{"compound": "Nd2NiCoO6", "space_group": "P21/c", "method": "r2SCAN", "remark": "without LO-TO splitting", "highest optical phonon frequency at Γ [cm^-1]": 574}